DFT results

crystal	system	theory	Ti-N distance to the leaving ligand in the reactant [Å]	total Wiberg-Mayer bond order to the leaving ligand	relaxed force constant of the bond that breaks [N/m]	Bader charge on the leaving ligand in the reactant [e]	electronic dissociation energy to unrelaxed fragments [kJ/mol]
gas-phase reaction TiCl4(NCMe) → TiCl4 + MeCN	NCMe: acetonitrile	PBE0-D3(BJ)	2.267	0.27	60	0.05	79
gas-phase reaction Ti(NEtMe)4 → Ti(NEtMe)3 + NEtMe	-	PBE0-D3(BJ)	1.906	0.94	295	-0.54	367
the gas-phase reaction Ti(C5Me5)(NMe2)3 → Ti(C5Me5)(NMe2)2 + NMe2	-	PBE0-D3(BJ)	1.932	0.91	257	-0.54	316
gas-phase reaction Ti(C5Me5)(NEtMe)3 → Ti(C5Me5)(NEtMe)2 + NEtMe	-	PBE0-D3(BJ)	1.930	0.98	268	-0.51	329